DFT results

| crystal | system | theory | remark | substitutional energy [eV] |
|---|---|---|---|---|
| AlB2-type vanadium diboride | chlorine substitutional on boron, 1 in every 16 substituted | SCAN | doubtful: it includes the strain energy of another functional's geometry | 8.72 |